Simulation summary

HSE06 on r2SCAN+rVV10 geometries run on anatase-phase TiO2 in which 2 Sc and 1 W replace Ti atoms in a cell of 8 formula units, stress-free Cm structure, most stable atomic arrangement found (remark: not checked against measurements) finished: computed band-gap energy = 3.68 eV
PBEsol run on polar Pca2₁ Hf0.5Zr0.5O2 containing Y on 6.25% of cation sites together with compensating O-site vacancies on 1.56% of O sites, (001) film, in-plane biaxial strain +3%, a single quasi-random Hf15Zr15Y2O63 configuration (remark: not checked against measurements) finished: computed band-gap energy (counting any defect levels) = 3.41 eV
r2SCAN+rVV10 run on ZrO2 in the monoclinic P21/c phase, Gd substituting on 3.12% of cation sites and F on 1.56% of anion sites, unstressed, disorder represented by a single Zr31GdO63F quasirandom cell (remark: not checked against measurements; 4f levels left out) finished: computed band-gap energy (counting any defect levels) = 4.18 eV
r2SCAN+rVV10 run on wurtzite AlN with Sc on 4.17% of the cation sites, stress-free, one quasi-random Al46Sc2N48 cell (remark: the same calculation in HSE06 missed its lab check) finished: computed band-gap energy (counting any defect levels) = 4.84 eV
HSE06 on r2SCAN+rVV10 geometries run on GaN with 16.7% cation-site Sc doping in the layered-hexagonal (h-BN-type) phase, layers held planar, in-plane lattice fixed to that of wurtzite (0001) at +2% biaxial strain, one Ga40Sc8N48 special quasirandom structure (remark: this method missed its lab check) finished: computed band-gap energy (counting any defect levels) = 2.96 eV
r2SCAN+rVV10 run on layered hexagonal phase of AlN containing magnesium at 16.7% and tantalum at 8.33% of the cation sites, constrained to stay flat, in-plane lattice fixed to that of wurtzite (0001) at +2% biaxial strain, one Al36Mg8Ta4N48 special quasirandom structure (remark: the same calculation in HSE06 missed its lab check) finished: computed band-gap energy (counting any defect levels) = 0.86 eV
r2SCAN+rVV10 run on Sr-substituted rutile TiO2 with interstitial hydrogen (8-f.u. supercell, 1 Sr_Ti, 2 H_i), stress-free Cm structure, most stable atomic arrangement found (remark: not checked against measurements; the rutile cell is partly reconstructed) finished: computed band-gap energy = 2.98 eV
HSE06 on r2SCAN+rVV10 geometries run on wurtzite GaN containing 33.3 at.% lanthanum relative to total cations, unstressed, disorder represented by a single Ga32La16N48 quasirandom cell (remark: this method missed its lab check) finished: computed band-gap energy (counting any defect levels) = 2.29 eV
HSE06 on r2SCAN+rVV10 geometries run on coherent rutile TiO2/GeO2 multilayer with periodic (110) stacking, 1 and 1 cation planes in turn, stress-free, space group Pmmm (remark: not checked against measurements) finished: computed band-gap energy = 3.15 eV
LDA run on 5-layer stack of MoS2 in AbA CaC AbA BaB AcA stacking, stacking written from the bottom layer up, anion sites capitalized (remark: not checked against measurements) finished: computed band-gap energy = 0.81 eV
HSE06 on r2SCAN+rVV10 geometries run on cation-codoped polar orthorhombic Hf0.5Zr0.5O2 containing La (12.5% of cation sites) and Ta (12.5% of cation sites), unstressed, disorder represented by a single Hf12Zr12La4Ta4O64 quasirandom cell (remark: not checked against measurements; the polar phase is strongly distorted) finished: computed band-gap energy (counting any defect levels) = 5.29 eV
r2SCAN+rVV10 run on CaHfO3 perovskite, (111) epilayer with 0% biaxial strain, sp. gr. P21/c (remark: not checked against measurements) finished: computed band-gap energy = 4.97 eV
HSE06 on r2SCAN+rVV10 geometries run on polar Pca2₁ Hf0.5Zr0.5O2 containing Mg on 3.12% of cation sites together with compensating O-site vacancies on 1.56% of O sites, biaxially strained (-3%) (111) film, single Zr16Hf15MgO63 SQS, coherent polarization reversal, O-crossing path through Pbcm (cation planes traversed) finished: computed band-gap energy (at the transition state) = 5.13 eV
HSE06 on r2SCAN+rVV10 geometries run on the 180° domain wall on (11-20) in wurtzite GaN, the armchair inversion boundary, at -3% biaxial strain across the polar axis (remark: not checked against measurements; small changes of the gap are unreliable) finished: computed band-gap energy (of a single domain, on the supercell's k-mesh) = 3.33 eV, computed band-gap energy (with the walls, on the supercell's k-mesh) = 3.44 eV, valence band maximum referenced to the monodomain VBM = -0.03 eV, E_c − E_c(single domain) = 0.08 eV
HSE06 on r2SCAN+rVV10 geometries run on wurtzite AlN containing 33.3 at.% indium relative to total cations, (0001) film, in-plane biaxial strain -1%, a single quasi-random Al32In16N48 configuration (remark: this method missed its lab check) finished: computed band-gap energy (counting any defect levels) = 3.25 eV
LDA run on t-Hf0.5Zr0.5O2:Zn (P42/nmc) with 3.12% Zn on the cation sublattice and 1.56% charge-compensating V_O on the O sublattice, lattice-matched to the polar phase's (001) plane under 0% biaxial strain, own minimum-energy orientation, cation disorder from a single Zr16Hf15ZnO63 SQS (remark: not checked against measurements) finished: computed band-gap energy (counting any defect levels) = 4.06 eV
DD-PBE0 on r2SCAN+rVV10 geometries run on Hf-doped rutile TiO2 (6 Hf replacing Ti in 8 formula units), SQS, no configurational averaging, zero stress, space group: Cm (remark: not checked against measurements) finished: computed band-gap energy = 4.48 eV
r2SCAN+rVV10 run on ZrO2:Sr (3.12 cat%) in the monoclinic P21/c phase with compensating V_O on 1.56% of sites, lattice-matched to the polar phase's (111) plane under +2% biaxial strain, own minimum-energy orientation, cation disorder from a single Zr31SrO63 SQS (remark: not checked against measurements) finished: computed band-gap energy (counting any defect levels) = 4.04 eV
r2SCAN run on (Ca, Nb)-codoped w-GaN with Ca on 4.17% and Nb on 2.08% of cation sites, unstressed, disorder represented by a single Ga45Ca2NbN48 quasirandom cell (remark: the same calculation in HSE06 missed its lab check) finished: computed band-gap energy (counting any defect levels) = 2.17 eV
HSE06 on r2SCAN+rVV10 geometries run on t-HfO2:Sr (P42/nmc) with 3.12% Sr on the cation sublattice and 1.56% charge-compensating V_O on the O sublattice, lattice-matched to the polar phase's (111) plane under +3% biaxial strain, own minimum-energy orientation, cation disorder from a single Hf31SrO63 SQS (remark: not checked against measurements; the tetragonal cell is distorted, and is tetragonal only on average) finished: computed band-gap energy (counting any defect levels) = 5.81 eV
HSE06 on r2SCAN+rVV10 geometries run on polar Pca2₁ phase of ZrO2 with 6.25 cat.% Ge, zero stress, single Zr30Ge2O64 SQS, homogeneous polarization switching via the tetragonal phase finished: computed band-gap energy (at the transition state) = 5.58 eV
PBEsol run on (Ca, Hf)-codoped w-AlN with Ca on 16.7% and Hf on 16.7% of cation sites, (0001) film, in-plane biaxial strain +3%, a single quasi-random Al32Ca8Hf8N48 configuration (remark: the same calculation in HSE06 missed its lab check) finished: computed band-gap energy (counting any defect levels) = 1.65 eV
HSE06 on r2SCAN+rVV10 geometries run on polar orthorhombic (Pca21) ZrO2 with Cd on 3.12% of the cation sites and compensating vacancies on 1.56% of the O sites, stress-free, one quasi-random Zr31CdO63 cell, uniform polarization reversal with the polar and spacer layers swapping roles finished: computed band-gap energy (at the transition state) = 4.98 eV
HSE06 on r2SCAN+rVV10 geometries run on wurtzite AlN with B on 4.17% of the cation sites, (0001) film at 0% biaxial strain, one quasi-random Al46B2N48 cell, uniform polarization reversal through the layered hexagonal structure finished: computed band-gap energy (at the transition state) = 4.82 eV